DFT results

| Crystal | Case | Functional | Remark | Result |
|---|---|---|---|---|
| dissociation step *CCCH2CH2CH(O)CO → *CCCH2CH2CHO + *CO on the (100) facet of Ir | - | r2SCAN+rVV10//rev-vdW-DF2 | not checked against measurements | energy change of the surface reaction, each species adsorbed on its own -1.24 eV |
| amorphous ZnSnO3 | reaction Zn-O + HCl → Zn-Cl + H-O of one molecule with one Zn-O bond, at one 2.1 Å bond picked as typical, with the attacked Zn bonded to 6 O, and the leaving O to 3 Zn and 1 Sn at angles of 89°, 107° and 148° to the bond | PBE0-D3(BJ) on r2SCAN+rVV10 geometries | the same calculation in r2SCAN+rVV10 missed its lab check on reaction energies; a learned potential made the glass; other bonds change too; the search is unsure in glasses with a metal; the molecule falls apart with no barrier; the energy may include a settling of the glass | reaction energy relative to the gas-phase molecule and the pristine glass (negative = exothermic) 0.62 eV |
| reaction AlH(Me-amd)* → AlH* + Me-amd* on Al-terminated Ni2Al3(10-11) | Me-amd: N,N'-dimethylacetamidinate | RPBE//rev-vdW-DF2 | this method puts whole depositions too far uphill | energy change of the surface reaction, each species adsorbed on its own -0.52 eV |
| bond-breaking step CHOH* → CH* + OH* on the Al/Cu-terminated (101) slab of θ-CuAl2 | - | optB88-vdW//rev-vdW-DF2 | not checked against measurements | energy change of the surface reaction, each species adsorbed on its own -1.42 eV |
| the reaction HCHO* → HCO* + H* on Rh(111) precovered with 1.9 (MeCp) per nm² | 1.57 nm² cell | r2SCAN+rVV10//rev-vdW-DF2 | not checked against measurements; the slab's lower magnetic state isn't used | energy change of the surface reaction, each species adsorbed on its own -0.64 eV |
| Si(110) surface with each topmost Si atom bonded to one F atom | etch step (*Si)SiF3 + H2O(g) → *SiH + SiF3(OH)(g) (H2O breaking the last Si-Si back bond; once the site has reacted with 2 F2), 1.25 nm² slab model | HSE06-D3(BJ)//r2SCAN+rVV10 with a ωB97M-V cluster correction | not checked against measurements; may include the relief of strain in an etched pit | ΔE (separated reactants → separated products) -2.25 eV; ΔE (separated reactants → adsorbed products) -2.63 eV; desorption energy E_des of the volatile product 0.39 eV |
| the reaction HCl* → Cl* + H* on Mo(321) precovered with 7.2 Cl per nm² | 1.11 nm² cell | r2SCAN+rVV10//rev-vdW-DF2 | not checked against measurements | energy change of the surface reaction, each species adsorbed on its own -2.29 eV |
| (2×2) reconstruction of clean InAs(111)B | reaction Ga(C2H5)3(g) → Ga(C2H5)2* + C2H5* (dissociative adsorption) at two atoms of one trimer (bare As and bare As), lateral cell area of 1.92 nm² | rev-vdW-DF2//r2SCAN+rVV10 | not checked against measurements; other bonds change too | E_rxn (product vs. separated reactants) -0.16 eV |
| amorphous La2Hf2O7 network | reaction La-O + HF → La-F + H-O of one molecule with one La-O bond, at one 2.28 Å bond selected for low product energy, attacked La coordinated by 7 O, leaving O by 3 La, La–O–La angles of 91° and 147° to the breaking bond | r2SCAN+rVV10 | this method missed its lab check on reaction energies; a learned potential made the glass; other bonds change too; the search is unsure in glasses with a metal; the molecule falls apart with no barrier | reaction energy relative to the gas-phase molecule and the pristine glass (negative = exothermic) -2.29 eV |
| reaction Cu(hfac)(vtms)* + H* → Cu(vtms)* + Hhfac* on Al/Cu-terminated η2-CuAl(001) (axes b < c < a) | Hhfac: hexafluoroacetylacetone (enol), hfac: hexafluoroacetylacetonate, vtms: vinyltrimethylsilane, SiC5H12 | rev-vdW-DF2 | this method puts whole depositions too far uphill | energy change of the surface reaction, each species adsorbed on its own -0.09 eV |
| reaction SiCH2CHCH2* → CH2CHCH2* + Si* on Ni/Si-terminated NiSi(010) (axes b < a < c) | - | optB88-vdW//rev-vdW-DF2 | not checked against measurements | energy change of the surface reaction, each species adsorbed on its own -0.03 eV |
| pristine Co(0001) surface | reaction SiH2Cl* → SiH2* + Cl* (further dissociation; following SiH2Cl2 → SiH2Cl* + Cl*; the grafted Si is bonded to three Co of the surface), lateral cell area of 0.84 nm² | RPBE//r2SCAN+rVV10 | not checked against measurements | reaction energy 0.09 eV |
| surface reaction C2H6* → C2H5* + H* on aluminum-terminated D023-ZrAl3(110) | - | optB88-vdW//rev-vdW-DF2 | not checked against measurements | energy change of the surface reaction, each species adsorbed on its own 0.16 eV |
| the reaction BH3* + F* → BH2* + HF* on Ru(0001) precovered with 11.8 F per nm² | 1.02 nm² cell | rev-vdW-DF2 | not checked against measurements; an adsorbed state may be short-lived | energy change of the surface reaction, each species adsorbed on its own -0.89 eV |
| amorphous Si2N2O with 1.7 NH2, 3.4 OH and 3.4 NH per nm² | etch step (*NH)2(*O)Si(OH) + HCl(g) → (*NH)2SiCl(OH) + *OH (HCl breaking the Si-O back bond), at the Si that starts bonded to O at 1.62, O at 1.66, N at 1.70 and N at 1.73 Å, whose 1.66 Å bond breaks, 1.18 nm² cell | RPBE//r2SCAN+rVV10 | not checked against measurements; its edge-sharing tetrahedra may be unusually reactive; one patch of a glass that a learned potential made; one site of one small amorphous model; the surface is metastable, as it has a lower form | energy of reaction (infinitely separated reactants to product) 0.31 eV |
| fluorinated monoclinic HfO2(-111), with 18.3 F per nm² | ligand transfer F* + TiCl4 → Cl* + TiFCl3, which hands Cl to a top Hf atom (originally bonded to 5 F and 3 O), 1.31 nm² cell | ωB97M-V//r2SCAN+rVV10 | not checked against measurements; the ligand ends on another atom; the starting site has a lower form; the surface is metastable, as it has a lower form | E(separated products) − E(most strongly bound state found) 1.33 eV |
| reaction SiHCl3* → SiCl3* + H* on Ni-terminated δ-Ni2Si(100) (axes b < a < c) precovered with 2.9 PF3 per nm² | lateral cell area: 1.05 nm² | rev-vdW-DF2 | not checked against measurements; the layer rearranges into a higher form than its reference, and a lower one may exist; an adsorbed state may be short-lived; it may split as it lands | energy change of the surface reaction, each species adsorbed on its own -0.53 eV |
| the reaction H2* → 2 H* on Si-terminated tetragonal WSi2(112) precovered with 12.1 O per nm² | 1.24 nm² cell | optB88-vdW//rev-vdW-DF2 | not checked against measurements; the surface itself rearranges; the layer rearranges into a higher form than its reference, and a lower one may exist; may include a further rebuilding of the surface; the products may have a lower form, or attract | energy change of the surface reaction, each species adsorbed on its own 0.09 eV |
| bare tetragonal W2N(001), of the β-Mo2N type | etch step *W + *NH2 + HF(g) → *W-F + NH3(g) (HF turning NH2 into NH3; once the site has reacted with 2 HF), 1.46 nm² cell | RPBE//r2SCAN+rVV10 | not checked against measurements; its electronic state is in doubt; other bonds change too; the surface is metastable, as it has a lower form | best-site net reaction energy including product desorption, relative to the separated reactants -0.02 eV |
| *CH3NNH → *CH3NN + *H over Pt(111) | - | r2SCAN+rVV10//rev-vdW-DF2 | not checked against measurements | energy change of the surface reaction, each species adsorbed on its own -0.36 eV |
| hydroxylated α-cristobalite SiO2(101) with 4.9 single silanols per nm² | reaction O-Mn(C5H5)* + H2O + H2O → O-Mn(OH)* + CpH + H2O (co-reactant's ligand exchange; following O-H* + MnCp2 → O-Mn(C5H5)* + CpH; the grafted Mn is bonded to one O and one OH of the surface), lateral cell area of 1.63 nm² | rev-vdW-DF2//r2SCAN+rVV10 | not checked against measurements; a second program differs on some of this step's energies; the reference surface isn't in its lowest form; the reference surface relaxed to a lower form | ΔE_rxn from the separated reactants to the separated products 0.07 eV; ΔE_rxn from the separated reactants to the adsorbed products, prior to desorption -1.03 eV; total E_des of the two product gases 1.10 eV |
| reaction MoH2Cp2* + H* → MoH2(Cp)* + CpH* on Mo/Si-terminated tetragonal MoSi2(110) | - | optB88-vdW//rev-vdW-DF2 | this method puts whole depositions too far uphill | energy change of the surface reaction, each species adsorbed on its own -0.53 eV |
| the reaction SiClCH2CHCH2* → CH2CHCH2* + SiCl* on Co/Si-terminated CoSi2(110) | - | r2SCAN+rVV10//rev-vdW-DF2 | not checked against measurements; the surface itself rearranges | energy change of the surface reaction, each species adsorbed on its own -0.22 eV |
| hydroxylated wurtzite ZnO(0001), with 5.6 bridging OH per nm² | reaction O-ZnEt* + O → O-ZnO* + Et (ligand's substitution by a radical; following O-H* + ZnEt2 → O-ZnEt* + C2H6; the grafted Zn is bonded to one O and one OH of the surface), 1.08 nm² cell | r2SCAN+rVV10 | not checked against measurements; other bonds change too; the polar slab has an unscreened field | ΔE_rxn from the separated reactants to the separated products -1.46 eV |
| amorphous MgSiO3 | reaction Si-O + H2 → Si-H + H-O of one molecule with one Si-O bond, lowest found in a search over such bonds | PBE0-D3(BJ) on r2SCAN+rVV10 geometries | the same calculation in r2SCAN+rVV10 missed its lab check on reaction energies; a learned potential made the glass; the search is unsure in glasses with a metal | reaction energy relative to the gas-phase molecule and the pristine glass (negative = exothermic) 0.28 eV |
| amorphous GeO2 network | reaction Ge-O + CH3OH → Ge-OCH3 + H-O of one molecule with one Ge-O bond, minimum over the sampled bonds of this type | r2SCAN+rVV10 | this method missed its lab check on reaction energies; a learned potential made the glass; the attacked bond doesn't fully break | reaction energy relative to the gas-phase molecule and the pristine glass (negative = exothermic) -0.91 eV |
| SnO2(110) (rutile, P4_2/mnm, clean surface) | etch step *SnBr + HBr(g) → *SnBr-Br + H (on 1 O) (HBr splitting its H-Br bond; once the site has reacted with 1 HBr), 1.29 nm² slab model | HSE06-D3(BJ)//r2SCAN+rVV10 | not checked against measurements; other bonds change too; sensitive to the slab's thickness; the product isn't quite the equation's | energy of reaction (infinitely separated reactants to product) -0.71 eV |
| the reaction SiF3N(CH3)2* → SiF2N(CH3)2* + F* on Si-terminated ZrSi2(021) (axes c < a < b) | - | r2SCAN+rVV10//rev-vdW-DF2 | not checked against measurements | energy change of the surface reaction, each species adsorbed on its own -0.80 eV |
| reaction Ti(N(CH3)2)2Cl2* → Ti(N(CH3)2)2Cl* + Cl* on Si-terminated C49-TiSi2(021) (axes a < c < b) | - | rev-vdW-DF2 | this method puts whole depositions too far uphill | energy change of the surface reaction, each species adsorbed on its own -0.40 eV |
| surface reaction Ti(CH3)Cl3* + SiCl3* ⟶ Ti(CH3)Cl2* + SiCl4* on the Si/Ti-terminated Ti5Si3(0001) slab | - | r2SCAN+rVV10//rev-vdW-DF2 | this method puts whole depositions too far uphill; run without spin, with rev-vdW-DF2's change with spin added; the program warned about an electronic state | energy change of the surface reaction, each species adsorbed on its own 0.64 eV |
| fluorine-passivated α-Al2O3(0001) with 15.3 fluorine atoms per nm² | ligand transfer F* + CH3COCl → Cl* + CH3COF, which hands Cl to a top Al atom (originally bonded to 3 O and 3 F), A = 1.37 nm² per surface cell | ωB97M-V//r2SCAN+rVV10 | not checked against measurements; a surface atom is also pulled from its site; the product has a lower form | ΔE_rxn (separated reactants → separated products) 2.52 eV; desorption energy of the volatile product 0.53 eV |
| surface reaction SiH2Cl2* → SiHCl2* + H* over CoSi(100) (Co/Si termination) at an iPr-dad coverage of 0.6 per nm² | 1.56 nm² cell, iPr-dad: 1,4-diisopropyl-1,4-diazabutadiene | r2SCAN+rVV10//rev-vdW-DF2 | not checked against measurements; the energy of spin polarization is rev-vdW-DF2's; an adsorbed state may be short-lived; the slab's lower magnetic state isn't used | energy change of the surface reaction, each species adsorbed on its own -0.26 eV |